HSE06 (on a learned potential's structures, which DFT didn't relax again where its forces were small, with any size correction from that potential's own relaxations, and in HSE06's lattice) run on h-MgO (space group P63/mmc), ion: O, by: vacancy, directions: 3 (remark: here with no correction for the supercell's size) finished: V_O diffusion barrier E_mig for transport in all three directions at the HSE06 level = 1.75 eV